Computed values

## HfPtSe₂Te₂ in P2/m
PBE+D3(BJ) results
remark: without LO-TO splitting
maximum zone-center phonon frequency (no LO-TO splitting): 197 1/cm

## W-Ta-Al compound WTaAl₄ in Imma
MACE-MPA-0 (machine-learned potential) results
formation energy from the elements: -0.11 eV/atom

## TiSn₂S₆ (titanium tin sulfide), free-standing 2D crystal, biaxial strain ε∥ = -1.5%
DFT-LDA results
conduction band minimum below the vacuum level: 5.95 eV

## Cu-Zn compound CuZn₄ in C2/m, under uniaxial strain of +2% in the [100] direction
DFT (PBE) results
cell length a: 16.97 Å
unit-cell edge length b: 2.728 Å
lattice constant c: 6.405 Å
ρ_calc: 7.617 g/cm3
mean nearest-neighbour distance: 2.622 Å
min. Cu–1NN distance: 2.606 Å

## HfTi₂VO₈ (hafnium titanium vanadium oxide) in Imm2
HSE06 hybrid DFT results
calculated Eg: 2.51 eV

## Hf₃Nb₂WN₆ (hafnium niobium tungsten nitride) in Cmmm, at a pressure of 5 GPa
PET-MAD-S 1.6 (machine-learned potential) results
atomic volume: 10.9 A^3/atom

## Co₄GeSi in Pmn2₁
LAK results
DOS within ~0.4 eV of EF: 0.596 states/eV per atom
spin polarisation of the electronic states near the Fermi level: -42.30 %
maximum local spin moment: 1.259 μ_B

## WC-type niobium nitride
optB88-vdW results
remark: without LO-TO splitting
maximum zone-center phonon frequency (no LO-TO splitting): 535 1/cm